Within r2SCAN+rVV10, triclinic C13H10BrClN2PdS (P-1) is found to have an occupation n_2p per N atom of 3.1, a VBM-referenced center of mass of the occupied N 2p partial DOS of -5.27 eV, an occupation n_1s per H atom of 0.7, a VBM-referenced center of mass of the occupied H 1s partial DOS of -5.99 eV, an occupation n_4d per Pd atom of 8.8 and a VBM-referenced center of mass of the occupied Pd 4d partial DOS of -1.99 eV. rhombohedral germanium monoarsenide (GeAs) (R3m) was studied in r2SCAN+rVV10, where its occupation n_4s per Ge atom equals 1.3, its mean energy of the filled germanium 4s states measured from the Fermi level equals -9.87 eV, its occupation n_4p per Ge atom equals 2.5, its occupation n_4s per As atom equals 1.7, its mean energy of the filled arsenic 4s states measured from the Fermi level equals -11.17 eV and its occupation n_4p per As atom equals 3.4. Within r2SCAN, MnFe4 (Fmmm) is found to have an occupation n_3d per Mn atom of 5.8, a mean energy of the filled manganese 3d states measured from the Fermi level of -2.45 eV, an occupation n_3d per Fe atom of 6.8 and a mean energy of the filled iron 3d states measured from the Fermi level of -2.45 eV. Within r2SCAN, orthorhombic Ti2Cr2GaS8 (Imm2) is found to have an occupation n_4s per Ga atom of 1.0, a mean energy of the filled gallium 4s states measured from the Fermi level of -8.88 eV, an occupation n_4p per Ga atom of 1.6, an occupation n_3d per Cr atom of 4.7, a mean energy of the filled chromium 3d states measured from the Fermi level of -3.00 eV and an occupation n_3d per Ti atom of 2.7.